DFT results

BeSi₇B₅₅As₇ (P1) by r2SCAN+rVV10 => ΔE_f -0.13 eV atom⁻¹
B2NOF7 (P1) by r2SCAN+rVV10 => ΔE_f -2.41 eV atom⁻¹
YGeAsO₆ (P312) by r2SCAN => ΔE_f -2.31 eV atom⁻¹
CdTi₃Sn₂W₃O₁₈ (P1̄) by r2SCAN => ΔE_f -2.42 eV atom⁻¹
TlSbSe₂ (Fd3̄m) by r2SCAN+rVV10 => ΔE_f -0.37 eV atom⁻¹
SnGeTeSe (R3m) by r2SCAN => ΔE_f -0.24 eV atom⁻¹
ordered Sc₀.₅Ga₀.₅N (P3m1) by r2SCAN+rVV10 => ΔE_f -1.29 eV atom⁻¹
KMgPO₄ (P2₁) by r2SCAN => ΔE_f -2.72 eV atom⁻¹